DFT results

Compound & Space group & System & Method & Remark & Result \\
\hline
Ba$_2$AgAuIn & Pmmm, no. 47 & - & TPSS & - & N(E) within ~0.4 eV of E$_F$ 0.620 states/eV per atom \\
CuInSi$_2$O$_6$ & R3, no. 146 & - & DFT-HSE06 & - & theoretical E$_g$^dir 2.349 eV \\
Fe$_2$NiB & I$\bar{4}$, no. 82 & +0.5% uniaxial deformation along [001] & DFT-PBEsol & - & magnetic moment 0.96 μB/atom \\
Hf$_2$CrPt & P4/mmm, no. 123 & - & SevenNet-0 (machine-learned potential) & doubtful: it relaxed to a cell whose proportions differ from the given one's by over 8%; without LO-TO splitting & ω$_{max}$(Γ) 199 1/cm \\
TaCoIrNi & Pmmm & - & DFT-PBEsol & - & calculated density 15.88 g/cc; average nearest-neighbor distance 2.605 angstrom; lattice constant a 3.670 angstrom; unit cell dimension b 3.698 angstrom; c-axis length 3.780 angstrom; average distance from the Co site to its 12 nearest neighbors 2.628 angstrom \\
KLuTe2 & P63/mmc & - & DFT-HSE06 & - & theoretical band-gap energy 2.09 eV \\
PbCa$_3$S$_4$ & Cmmm, no. 65 & - & DFT-r2SCAN & - & mean atomic volume 24.2 A^3/atom \\
CaTl$_2$Se$_2$O$_8$ & R$\bar{3}$m, no. 166 & - & DD-r2SCANH & - & theoretical E$_g$^dir 6.969 eV \\
Ge$_2$S$_2$SeTe & Cm, no. 8 & in the Sn$_2$S$_2$SeTe lattice & r2SCAN+rVV10 & - & N(E) within ~0.2 eV of E$_F$ 0.161 states/eV per atom \\
Rb$_2$Cd$_2$AsBi & P4mm, no. 99 & - & PET-MAD-S 1.6 (machine-learned potential) & - & VRH shear modulus G 13.19 GPa; VRH Young's modulus 32.92 GPa; second-order elastic constant C$_{11}$ 47.41 GPa; second-order elastic constant C$_{12}$ 8.72 GPa; second-order elastic constant C$_{13}$ 13.25 GPa; second-order elastic constant C$_{33}$ 32.25 GPa \\
Ru$_2$Co$_3$Si$_{10}$ & R$\bar{3}$m, no. 166 & under 10 GPa & DFT-PBEsol & - & N(E) within ~0.4 eV of E$_F$ 0.369 states/eV per atom \\
SrAg2IrF8 & P2/m & on the lattice of BaAg2IrF8 & DFT (LDA) & doubtful: the smearing may have much effect on the result & magnetic moment 0.02 μB/atom \\